Computed values

DFT-r2SCAN predicts that FeScO2(OH)2 [P21] has a maximum atomic magnetic moment μ_max of 3.81 μ_B, a saturation magnetic polarisation Js of 0.00 T and an energy advantage of parallel spin alignment over the best alternative arrangement of -152 meV per magnetic atom.
r2SCAN+rVV10 gives TaMnAs2F [Ima2] a maximum atomic magnetic moment μ_max of 3.92 μ_B, a saturation magnetic polarisation Js of 0.00 T, a magnitude of the spin polarisation of the Fermi-level density of states of 0.0 % and an energy advantage of parallel spin alignment over the best alternative arrangement of -55 meV per magnetic atom.